Simulation summary

A complex of Na on the Cd site and an interstitial H atom in cadmium telluride (CdTe) (charge 0, atom: Na with 6 Te at 2.98 to 3.62 Å and 3 Cd at 3.28 Å, part of the defect) was studied in r2SCAN, where its ground-state q_Bader(Na) equals 0.83 e.

A complex of Na on the Sr site and an interstitial H atom in antiferrodistortive strontium titanate (charge 0, atom: Na with 1 H at 2.21 Å, 10 O at 2.41 to 3.05 Å and 2 Ti at 3.05 to 3.07 Å, part of the defect) was studied in r2SCAN, where its ground-state q_Bader(Na) equals 0.88 e.

Within r2SCAN, Na migration by the vacancy mechanism in IrO2 (space group P42/mnm) (on Ir's site, paired with a vacancy of Ir) (remark: a structure wasn't relaxed in its final electronic state) is found to have a Bader charge of Na in the lowest-energy configuration of 0.86 e, a Na magnetic moment in the lowest-energy configuration of 0 μ_B, a relaxation volume Ω_rel of the lowest-energy state of -0.5 Å³ and a d_min(Na-O) in the lowest-energy configuration of 2.08 angstrom.

Within r2SCAN, Na on the W site in cubic tungsten mononitride (WN) (space group Pm-3m) is found to have a Na Bader charge of 0.79 e, an atomic magnetic moment of sodium of 0 μ_B, a relaxation volume ΔV_rel of 2.5 Å³ and a closest Na-N contact of 2.15 angstrom.